Gd2TiO5 (space group P21/c), at 300 K by DFT-r2SCAN → lattice thermal conductivity along the a axis within a single 100 nm grain 1.7 W m-1 K-1, single-grain lattice thermal conductivity κ_l (b axis, 100 nm grain) 2.5 W m-1 K-1, c-axis κ_ph within one 100 nm crystallite 2.0 W m-1 K-1
monoclinic CaGeO3 (calcium metagermanate) (space group C2/c), 300 K by DFT-r2SCAN → lattice thermal conductivity 4.9 W m-1 K-1, isotopically pure lattice thermal conductivity 4.9 W m-1 K-1, lattice thermal conductivity including grain-boundary scattering (100 nm grains) 3.7 W m-1 K-1, phononic thermal diffusivity 2.1 mm²/s, constant-volume volumetric heat capacity ρc_v 2.33 MJ/(m³ K), heat-capacity-weighted anharmonic linewidth (% of frequency) 1.9
tetragonal cobalt nickel silicide (CoNiSi4) (space group P4/mmm) by DFT-r2SCAN → transition temperature T_c calculated with μ* set to 0.10 0.00 K, transition temperature T_c calculated with μ* set to 0.16 0.00 K
monoclinic SrSeO4 (strontium selenate) (space group P2_1/c) by DFT-r2SCAN → average Sr vibrational frequency ω_av 126 1/cm, average Se vibrational frequency ω_av 340 1/cm, average O vibrational frequency ω_av 439 1/cm